bond-breaking step (CH3)2NNH2* → N(CH3)2* + NH2* on Mo(110) with a pre-adsorbed (Cp) layer of 2.3 nm⁻², lateral cell area: 1.75 nm² by r2SCAN+rVV10//rev-vdW-DF2 (remark: the same calculation in rev-vdW-DF2 missed its lab check on clean surfaces' barriers) => activation energy (Ea) relative to the adsorbed reactant state 0.30 eV
interstitial C at the coincidence interface of RuAl(110) with O-terminated α-quartz SiO2(0001), one solute atom per 1.26 nm², matched at 10:6 surface cells, rotated by 0°, SiO2 strained by 1.1% and -1% by DFT (r2SCAN) (remark: not checked against measurements; an idealized interface, with no sites tried inside the SiO2; the partner has distorted; may not be fully relaxed; the host has moments that may be an artifact; the interface was relaxed in a higher electronic state; the conductor would break within itself first; the fracture surfaces are metastable; the bare oxygen-rich face may have a lower form) => ΔEFS of an interstitial solute, bulk RuAl site to RuAl fracture surface (negative if bound) -0.97 eV
interstitial oxygen in amorphous indium gallium zinc oxide (In:Ga:Zn = 3:2:1), at a site where it sits at charge 0 as a peroxide ion, one O bonded to In at 2.28, 2.43 and 2.49 Å, the other O to In at 2.14, 2.20 and 2.43 Å by DD-PBE0 (remark: a learned potential made the glass; not checked against measurements, and a related check on crystals missed; a single hole may be bound too weakly; one site in one model; a lower form of another sort isn't counted) => effective electron–electron correlation energy U -0.56 eV
scandium trialuminide (space group Pm-3m), free-standing [111] nanowire (d = 2.15 nm), 151-atom Al113Sc38 repeat unit by PBEsol on rescaled r2SCAN geometries (remark: not checked against measurements) => energy per atom relative to the bulk crystal at 0 K (excess atoms referenced to Sc metal) 0.332 eV per atom, 0 K surface excess energy per nominal area with a metallic Sc reservoir for off-stoichiometric atoms 1.69 J/m²
clean Ru(10-10) surface after uptake of 17.4 F atoms/nm², reaction F(g) → F(surface), A = 0.92 nm² per surface cell by r2SCAN+rVV10 (remark: this method missed its lab check; a rebuilt layer, which a real surface needn't reach; its electronic state is in doubt; r2SCAN+rVV10's magnetism here may be an artefact) => mean ΔE_rxn from zero up to this coverage -3.87 eV
excess Mo atom in non-crystalline Sc2O3, EF = (E_VBM + E_CBM)/2 by DFT (r2SCAN) (remark: not checked against measurements; a learned potential made the glass) => ground-state charge state 4 e
O-vacancy defect near the HfO2(100) (orthorhombic)/SiO2 (amorphous) interface, 0.7 Å from interface 1, on the orthorhombic HfO2 side by TASK (remark: one site in one model; the defect moves or rebonds away from this site; the same calculation in HSE06 missed its lab check) => ε(+2/0) − E_VBM (orthorhombic HfO2) 5.06 eV
a-In–Ga–Zn–O with cation ratio In:Ga:Zn = 1:2:1, O atom (bonded to 2 In and 2 Ga; 2.73 Å from the defect) at an O vacancy holding one H (charge +1; as H on metal; the missing O was bonded to 1 In and 2 Ga; nearest metals Ga at 1.6 Å, Ga at 2.8 Å, In at 2.8 Å, In at 2.9 Å and Zn at 3.2 Å) by DFT (r2SCAN) (remark: such values missed their lab check; a learned potential made the glass) => ¹⁷O quadrupole coupling C_Q (eQV_zz/h) 3.50 MHz, η (EFG) 0.58